DFT results

According to RPBE, Cu substituting for Ti at the Σ13 (510)[001] symmetric tilt grain boundary in rock-salt TiN (A = 0.91 nm² per solute) (remark: not checked against measurements; the solute relaxes over 1 Å off that site) has a min E_seg vs. substitutional solute in bulk TiN (E_seg < 0: segregation favored) of -0.75 eV.